DFT results

Within GGA-PBEsol, Zn2Hg3SeTe4 [C2] is found to have an enthalpy of mixing ΔH_mix from the I-4 end members Zn5SeTe4 and Hg5SeTe4 of 4.665 meV atom⁻¹.